Within r2SCAN meta-GGA, MoFeSi (Pnma) is found to have an elastic shear modulus of 101 GPa and a Young's modulus of elasticity of 260 GPa.
Within r2SCAN+rVV10, Cu13Ta4Ni2WS20 (P-42m) is found to have a V/N of 19.8 A^3/atom.